Calculated properties

Ti2SnPtS8 (P2/m), -1% biaxial strain in the (001) plane by HSE06+D3(BJ) → calculated bandgap energy 0.66 eV
Ti3GaC (Pm-3m), +3% biaxial strain in the (001) plane, other dimensions held by r2SCAN+SOC → calculated bandgap energy 0.00 eV
PbZn4S2Te3 (Cm) by r2SCAN (remark: doubtful) → electron effective mass 0.60 mₑ
Ni2Cu2Al3 (I4mm), -2.4% biaxial strain in the (001) plane by TM → near-Fermi-level density of states (DOS, window half-width ≈ 0.2 eV) 0.323 states/eV per atom
C20Cl14N4 (P-1), at 3 GPa by HSE06+D3 → electron effective mass 1.82 mₑ
LuAuSi (P-6m2), +2.25% uniaxial strain along [0001] by vdW-DF-cx → calculated bandgap energy 0.00 eV
Sr2FeNbO6 (C2/m), -1.2% uniaxial strain along [010] by PBEsol (remark: not the ground state) → net spin moment 0.48 μB per atom
V2MoSi (Ama2) by r2SCAN (remark: doubtful: two programs disagree under PBEsol) → optical constant n at 589 nm 4.377, absorption index k at 589 nm 3.824